A Co dopant on a Si site (Co_Si) in 4H-carborundum (space group #186) (4H polytype, charge 0, spin 1/2, on the hexagonal site of Si, about Cs symmetry, nucleus: Co with 4 C at 1.92 to 1.96 Å, part of the defect and with the most spin) was studied in PBEsol on HSE06 geometries (remark: transition-metal guests' couplings missed their lab check; may be spin-contaminated; the orbital term is left out, and may be large), where its A_iso(⁵⁹Co) equals -54.4 MHz and its axial part (A∥ − A_iso)/2 of the ⁵⁹Co hyperfine coupling equals 120 MHz.